Computed values

At the HSE06 hybrid DFT level, the Au2GaTe3(010) surface (Cc, no. 9) (6.6 Å thick layer) (remark: doubtful: it includes the strain energy of another functional's geometry) shows a surface energy γ of 0.29 J m⁻².

According to SevenNet-l3i5 (machine-learned potential), the (001) surface of RuAs3 (P-1) (19.3 Å film) has a surface energy γ of 0.80 J m⁻².

At the TM level, the (100) surface of Ca4Sb2N (I4/mmm) (11.8 Å film) (remark: doubtful: it includes the strain energy of another functional's geometry) shows a surface energy γ of 0.86 J m⁻².

At the MACE-MPA-0+D3(BJ) (machine-learned potential) level, the ordered In0.6Ga0.4As0.2Sb0.8(100) surface (Imm2, no. 44) (6.7 Å thick layer) shows a surface energy γ of 0.62 J m⁻².

At the HSE06 hybrid DFT level, the (101) surface of AuGaSe2 (I-42m) (10.3 Å film) shows a surface energy γ of 0.23 J m⁻².

At the vdW-DF-cx level, the PdCu2Sn2(11-20) surface (P-6m2, no. 187) (8.8 Å thick layer) (remark: doubtful: it includes the strain energy of another functional's geometry) shows a surface energy γ of 0.95 J m⁻².

According to GGA-PBEsol, the ordered LaAs0.5Sb0.5(110) surface (P4/mmm, no. 123) (18.9 Å thick layer) has a surface energy γ of 0.57 J m⁻².

According to DFT-LDA, the (10-10) surface of AuBi2Sb (R-3m) (11.2 Å film) (remark: doubtful: it includes the strain energy of another functional's geometry) has a surface energy γ of 0.75 J m⁻².

According to GGA-PBEsol, the ordered Mg0.25Cd0.5Hg0.25Te(11-20) surface (R3m, no. 160) (6.9 Å thick layer) has a surface energy γ of 0.29 J m⁻².

According to DFT-LDA, the (100) surface of TiRh2Al (I4/mmm) (8.2 Å film) (remark: doubtful: it includes the strain energy of another functional's geometry) has a surface energy γ of 2.53 J m⁻².

At the SOGGA level, the (101) surface of Zr2Co2Sn (P4/mbm) (11.9 Å film) (remark: doubtful: it includes the strain energy of another functional's geometry) shows a surface energy γ of 2.06 J m⁻².

At the HISS level, the SrCuO2(100) surface (Cmcm, no. 63) (5.4 Å thick layer) (remark: doubtful: it includes the strain energy of another functional's geometry) shows a surface energy γ of 1.15 J m⁻².